Calculated properties

Calculations on the reaction O-H* + HfCl4 → O-HfCl3* + HCl at a full inhibitor layer of (dimethylamino)trimethylsilane (bound by SiMe3(NMe2) + H* → SiC3H9* + C2H7N; 0.7 per nm²) on methylated amorphous SiO2 (a model of SiOCH), with 2.8 Si-CH3 and 1.4 OH per nm² (1.45 nm² cell, gas at 10 Pa) with transition-state theory on r2SCAN+rVV10 (remark: not checked against measurements; one patch of a glass that a learned potential made; the slab may have a lower form; with estimated vibrations) yield a common logarithm of k_des in s⁻¹ for the volatile product at 250 °C of 11.4 and a log10 of the reactive sticking probability at 250 °C of -5.8.